{"formula": "TaNbC2", "sg": "R-3m", "case": "(11-20) surface, 6.3 Å film", "xc": "PBE", "mean distance to the nearest neighbour [Å]": 2.129, "distance between the film's outermost nuclei [Å]": 4.738, "shortest distance between two atoms [Å]": 2.073}
{"formula": "Zn2SnGeO6", "sg": "R3", "case": "neutral Sn-on-Zn antisite (site 2 of 2), 40-atom cell, from the pure elements", "xc": "PET-OMat-S (machine-learned potential)", "defect formation energy [eV]": 2.02}
{"formula": "monoclinic Sn2Si3C2Ge3", "sg": "Cm, #8", "case": "neutral germanium antisite on the tin site (GeSn) (4-fold site), 30-atom supercell, elemental reference states", "xc": "r2SCAN", "remark": "doubtful: it includes the strain energy of another functional's geometry", "defect formation energy [eV]": -0.98}
{"formula": "rhombohedral indium aluminum oxide InAlO3", "sg": "R3c, #161", "xc": "PBEsol", "mean electron mass [electron masses]": 0.28}
{"formula": "orthorhombic intermetallic NiCuAl", "sg": "Imm2, #44", "case": "(010)-oriented surface, 8.3 Å thick layer", "xc": "PBE", "work function [eV]": 4.31}
{"formula": "trigonal intermetallic TiTa2NbCo8", "sg": "P3m1, #156", "xc": "MACE-MPA-0 (machine-learned potential)", "bulk modulus [GPa]": 207}
{"formula": "4H-Ag", "case": "(0001)-oriented surface, 16.7 Å thick layer", "xc": "RPBE", "work function [eV]": 4.17, "observed": "Ag (phase not stated): work function = 4.26 eV (relatively uncertain value, photoemission)"}
{"formula": "monoclinic Si2GeN4", "sg": "P21/m, #11", "case": "(010)-oriented surface, 5.9 Å thick layer", "xc": "HSE06@PBE", "calculated smallest direct gap [eV]": 2.958}